Computed values

Task: estimate the GGA-PBE result for ordered CdS0.5Se0.5 (P3m1) (+2.25% biaxial strain parallel to (0001), zero out-of-plane strain).
Answer: calculated Eg^dir 0.734 eV

Task: estimate the GGA-PBEsol result for Mn3Fe3Ga2 (C2/m) (+2.4% biaxial strain parallel to (010), zero out-of-plane strain) (remark: doubtful).
Answer: strain energy Es 15.28 meV per atom